Calculated properties

isolated slab with 8 metal-atom layers built from bulk antipolar Pbca HfO2 in the (201) orientation, indexed on a 10.0 × 5.2 × 5.0 Å cell, bare / LDA on r²SCAN+rVV10 geometries (remark: not checked against measurements) / γ_surf (mean of both faces): 1.9 J/m2 / energy difference E − Em (m: bulk monoclinic P21/c phase): 563.6 meV per cation / bulk energy difference ΔE, parent phase minus monoclinic (P21/c) phase: 28.9 meV per cation / magnitude of the vacuum potential step across the slab: 0.00 eV
substrate-free Hf0.5Zr0.5O2 film with a thickness of 6 cation layers, cut parallel to the (100) plane of the polar Pca21 crystal, polar axis c, Hf and Zr in alternate planes, with 1 HF taken up on each face per 26 Å² cell / LDA on r²SCAN+rVV10 geometries (remark: not checked against measurements) / γ_surf (mean of both faces, relative to the crystal and free HF at 0 K): 0.1 J/m2 / excess energy over the bulk monoclinic (P21/c) polymorph and free HF molecules at 0 K: 62.0 meV per cation / bulk energy difference ΔE, parent phase minus monoclinic (P21/c) phase: 43.3 meV per cation / adsorption energy per HF relative to the bare film (negative if favorable): -2.788 eV
free-standing (101) slab of nonpolar orthorhombic (Pbcn) ZrO2 with 7 cation layers, indexed on a 5.0 × 5.6 × 5.2 Å cell, bare / LDA on r²SCAN+rVV10 geometries (remark: not checked against measurements; the Pbcn crystal isn't quite a minimum) / γ_surf (mean of both faces): 1.6 J/m2 / energy difference E − Em (m: bulk monoclinic P21/c phase): 776.3 meV per cation / magnitude of the vacuum potential step across the slab: 0.55 eV